{"compound": "AuInNi₂", "space_group": "F4̄3m", "method": "DFT-LDA", "formation energy per atom [eV per atom]": 0.00}
{"compound": "Pt₅V₃", "space_group": "Cmmm", "method": "r2SCAN meta-GGA", "cell volume per atom [Å3/atom]": 14.4}
{"compound": "Co₆Rh", "space_group": "C2/m", "method": "MACE-MPA-0 (machine-learned potential)", "cell volume per atom [Å3/atom]": 11.6}
{"compound": "BaCu₂GeS₄", "space_group": "I222", "method": "r2SCAN meta-GGA", "remark": "without LO-TO splitting", "top zone-centre optical mode [cm^-1]": 379}
{"compound": "L12 Al₃Ti", "system": "under biaxial strain of -1.5% in the (001) plane", "method": "EAM (force field)", "strain-induced change in total energy [meV per atom]": 4.342, "average in-plane stress (tensile positive) [GPa]": -2.889}
{"compound": "TiS2", "space_group": "P63/mmc", "method": "r2SCAN+D3(BJ)", "density of states N(E) averaged over approximately EF ± 0.2 eV [states/eV per atom]": 0.228}
{"compound": "Ge6SnTe8", "space_group": "R-3", "method": "r2SCAN50", "remark": "doubtful", "calculated bandgap energy [eV]": 1.77}
{"compound": "IrSbTa₅V", "space_group": "Pmm2", "method": "SevenNet-l3i5 (machine-learned potential)", "cell volume per atom [Å3/atom]": 17.5}
{"compound": "HfAuSi2", "space_group": "P4/nmm", "method": "SevenNet-l3i5 (machine-learned potential)", "cell volume per atom [Å3/atom]": 16.8}
{"compound": "Al₆AsN₅", "space_group": "R3", "system": "under biaxial strain of -0.5% in the (0001) plane", "method": "SevenNet-l3i5 (machine-learned potential)", "strain-induced change in total energy [meV per atom]": 0.650, "average in-plane stress (tensile positive) [GPa]": -1.722}
{"compound": "Ag₂NiO₂Se₂Sr₂", "space_group": "I4/mmm", "method": "HSE06 hybrid DFT", "remark": "doubtful: it includes the strain energy of another functional's geometry", "formation energy per atom [eV per atom]": -1.49}
{"compound": "NbP₂", "space_group": "C2/m", "system": "(010) in-plane biaxial strain of -3%, no out-of-plane cell relaxation", "method": "PET-MAD-S 1.6 (machine-learned potential)", "strain-induced change in total energy [meV per atom]": 39.35, "average in-plane stress (tensile positive) [GPa]": -14.24}
{"compound": "Fe₅Sc₄Zr", "space_group": "P4/mmm", "method": "MS-PBEl", "density of states N(E) averaged over approximately EF ± 0.2 eV [states/eV per atom]": 1.362, "spin polarisation of the electronic states near the Fermi level [%]": -57.04, "largest on-site spin moment [μB]": 2.229}
{"compound": "RuV₂", "space_group": "P3̄m1", "method": "DFT (PBEsol)", "a-axis lattice constant [angstrom]": 4.115, "lattice constant c [angstrom]": 2.660, "theoretical density [g/cm³]": 8.643, "mean nearest-neighbor separation [angstrom]": 2.531}
{"compound": "Cu₅PtTaTi", "space_group": "Pmm2", "method": "r2SCAN meta-GGA", "density of states N(E) averaged over approximately EF ± 0.2 eV [states/eV per atom]": 0.667, "Voigt–Reuss–Hill shear modulus [GPa]": 45.07, "Young's modulus (Voigt–Reuss–Hill average) [GPa]": 124.3, "Hill-averaged Poisson ratio": 0.379, "longitudinal acoustic velocity (polycrystalline average) [km s⁻¹]": 4.520, "vt (polycrystal) [km s⁻¹]": 1.995}
{"compound": "Mg5Zn", "space_group": "Amm2", "method": "PET-OMAD-S (machine-learned potential)", "formation energy per atom [eV per atom]": 0.00}